At the HSE06 level, rutile MoO2(110) surface (#136) (t_film = 10.4 Å) shows a work function of 5.47 eV. Experiment gives MoO2 (P21/c) a work function of 5.9 eV (photoemission spectroscopy).
According to rVV10, a 2D form of ordered Zr0.5Ti0.5I2 (#8) (3L) has an energy of cleavage of 0.34 J m-2.
According to LDA, a neutral S vacancy in HfSnS2Te2 (P-3m1) (24-atom cell, from the pure elements) (remark: doubtful: it includes the strain energy of another functional's geometry) has an E_f of 1.74 eV.
At the HSE06+D3 level, a 2D form of MoSSe (#160) (1-layer-thick film) (remark: doubtful) shows a valence band maximum below the vacuum level of 6.42 eV.
According to HSE06, a (001) film of SrCuSn2 (about 9 Å thick, with Ge for the outermost Sn) has an electronic density of states near the Fermi level (within about 0.2 eV) of 0.387 states/eV per atom.
According to PBEsol, MgSc2Co(110) surface (#123) (t_film = 4.4 Å) has a mean nearest-neighbor separation of 2.555 Å, a film thickness t from the outermost nuclear positions of 2.251 Å and a shortest interatomic distance of 2.420 Å.
According to PET-MAD-S 1.6 (machine-learned potential), a substitutional tin impurity at the germanium site (4-fold site) in Ca2PtGe2 (#12) (sublattice concentration 1/12) has a substitution energy E_sub of 0.04 eV.
At the PBEsol level, a neutral native magnesium interstitial in MgPt6Bi (#123) (supercell size: 32 atoms, reference: pure elements) shows an E_f of 2.79 eV.
At the PBEsol level, BaCrS2(100) surface (#129) (t_film = 4.5 Å) shows a net magnetic moment μ of 1.00 μB per atom.
At the MS0 level, a substitutional tantalum impurity at the zirconium site in cubic ZrAl3 (sublattice concentration 1/8) shows an electronic density of states near the Fermi level (within about 0.4 eV) of 0.432 states/eV per atom.
At the HSE06+D3 level, a 2D form of Al2S2Se (#12) (2L) shows a mean nearest-neighbor separation of 2.288 Å, a thickness excluding van der Waals radii of 7.390 Å and a mean layer spacing of 4.673 Å.
According to PBEsol, a substitutional cadmium impurity at the zinc site (site 5 of 5) in ordered Mg0.375Zn0.625S0.875Se0.125 (#156) (sublattice concentration 1/15) has a substitution energy E_sub of 0.35 eV.
According to PBEsol, the (010) surface of Hf2CoAu (P21/m) (6.2 Å film) has an electronic density of states near the Fermi level (within about 0.2 eV) of 1.030 states/eV per atom.
According to r2SCAN, a neutral niobium-site vacancy in Be12Nb (#139) (periodic cell with 52 atoms) has an average outward breathing displacement of the defect's nearest neighbours of 0.004 Å and a largest atomic shift in the host crystal of 0.045 Å.
According to r2SCAN, La5Ag4Cu(101) surface (#123) (t_film = 3.6 Å) has a surface energy of 1.04 J m-2.
At the HSE06 level, a (10-10) film of Ca2MgIn6 (about 11 Å thick (on the ordered crystal's own axes)) shows a work function of 3.53 eV.
At the r2SCAN level, a substitutional sulfur impurity at the bromine site in Zn2PBr (#115) (sublattice concentration 1/8) shows an a-axis lattice constant of 3.993 Å, a unit-cell edge length c of 5.696 Å, a ⟨d⟩ from the doped site to its 4 NNs of 2.347 Å and a relative change in mean atomic volume of -2.255 %.
At the LDA level, a substitutional iridium impurity at the lead site (site 1 of 2) in Pb3O4 (#55) (sublattice concentration 1/12) shows a calculated energy separation between the highest filled and lowest empty states of 0.000 eV.
At the PET-MAD-S 1.6 (machine-learned potential) level, a neutral platinum-site vacancy (site 2 of 3) in Ca2Pt4ZnSi3 (#115) (supercell size: 40 atoms, reference: pure elements) shows an E_f of 1.69 eV.
At the r2SCAN level, Ta substituting for Y in YPd7 (Fm-3m) (1 in 4) shows an a-axis lattice constant of 7.962 Å, a ⟨d⟩ from the doped site to its 12 NNs of 2.729 Å and a relative change in mean atomic volume of -1.250 %.
According to r2SCAN, NiPt3TiSi3 (#35) has a theoretical density of 11.58 g/cc, a mean nearest-neighbor separation of 2.469 Å, an a-axis lattice constant of 5.525 Å, a lattice constant b of 7.764 Å, a unit-cell edge length c of 5.189 Å and an average distance between Ni and its 12 nearest neighbours of 2.697 Å.
According to HSE03, a substitutional tin impurity at the tungsten site in WAs2 (#12) (16.7% Sn substitution) has an electronic density of states near the Fermi level (within about 0.4 eV) of 0.373 states/eV per atom.
According to r2SCAN, LaCu2GaGe (#129) has an electronic density of states near the Fermi level (within about 0.4 eV) of 0.404 states/eV per atom.
At the r2SCAN level, the (110) surface of La4Ag3Cu (P4/mmm) (5.2 Å film) shows an electronic density of states near the Fermi level (within about 0.2 eV) of 1.389 states/eV per atom.